When η2-AlCu is calculated with PET-MAD-S 1.6 (machine-learned potential), the energy relative to the P-1 phase is 0.03 meV per atom.